First-principles data

4H-silicon carbide, N$_{\mathrm{C}}$-Vac$_{\mathrm{Si}}$ associate, at the h site of C and the k site of Si, spin moment 1 μB in charge state -2 and 0 μB in charge state -3 by HSE (remark: such values missed their lab check) → free-to-bound emission linewidth at 0 K (hole capture in charge state -3) 0.35 eV
monoclinic zirconia (space group P2$_{1}$/c), point defect N$_{\mathrm{i}}$, μ$_{tot}$(q = 0) = 1 μB, μ$_{tot}$(q = -1) = 0 μB, q = 0 in a metastable atomic configuration by r²SCAN (remark: one charge is never the lowest (negative U); such values missed their lab check) → spectral width of the emission at T = 0 K (e⁻ capture, initial q = 0) 0.52 eV
rutile TiO2 (space group P42/mnm), Ir on Ti's site, net spin 3 μB at charge +2 and 2 μB at charge +1 by HSE (remark: depends on the cell's size; such values missed their lab check) → spectral width of the emission at T = 0 K (e⁻ capture, initial q = +2) 0.53 eV
cubic Y2O3 (space group Ia-3), Cu on Y's site, on the Y site with 6 O neighbours at a mean 2.28 Å, net spin 2 μB at charge 0 and 1 μB at charge -1, in a metastable form at charge 0 by HISS (remark: such values missed their lab check) → spectral width of the emission at T = 0 K (e⁻ capture, initial q = 0) 0.56 eV
beta-gallium oxide (space group C2/m), point defect Mo$_{\mathrm{Ga}}$, 6-fold O-coordinated Ga site, mean distance 2.00 Å, total magnetic moment 2 μB for q = +1 and 3 μB for q = 0 by HSE (remark: the host also self-traps holes; such values missed their lab check) → free-to-bound emission linewidth at 0 K (hole capture in charge state 0) 0.55 eV
diamond (carbon), point defect C$_{\mathrm{i}}$, μ$_{tot}$(q = -1) = 1 μB, μ$_{tot}$(q = -2) = 0 μB, q = -1 in a metastable atomic configuration by HISS (remark: such values missed their lab check) → spectral width of the emission at T = 0 K (e⁻ capture, initial q = -1) 0.20 eV, free-to-bound emission linewidth at 0 K (hole capture in charge state -2) 0.20 eV
monoclinic hafnium oxide (space group P2$_{1}$/c), W$_{\mathrm{Hf}}$-Vac$_{\mathrm{O}}$ associate, 3-fold Hf-coordinated O site, mean distance 2.08 Å, total magnetic moment 3 μB for q = -1 and 2 μB for q = -2 by DD-r2SCAN (remark: the spin is unsure; the host also self-traps holes; such values missed their lab check) → free-to-bound emission linewidth at 0 K (hole capture in charge state -2) 0.49 eV
wurtzite gallium nitride (space group P6$_{3}$mc), Li$_{\mathrm{Ga}}$-Mg$_{\mathrm{Ga}}$ associate, μ$_{tot}$(q = 0) = 1 μB, μ$_{tot}$(q = -1) = 2 μB, q = 0 in a metastable atomic configuration by HISS (remark: may be a broken-symmetry spin state; such values missed their lab check) → spectral width of the emission at T = 0 K (e⁻ capture, initial q = 0) 0.48 eV